Calculated properties

r2SCAN+rVV10 predicts that rhombohedral SnI3 [R-3c] has a V/N of 39.9 Å^3/atom.

HSE06 hybrid DFT predicts that W8Se9S16 [P-3] has a theoretical minimum vertical gap between the valence and conduction bands of 1.69 eV.

r2SCAN meta-GGA gives monoclinic Zr(TeO3)2 [P21/c] a r2SCAN electronic dielectric constant of 3.82.

r2SCAN meta-GGA gives monoclinic AgCuIn2S4 [Pc] a shear modulus of 20 GPa and a modulus of elasticity in tension of 55 GPa.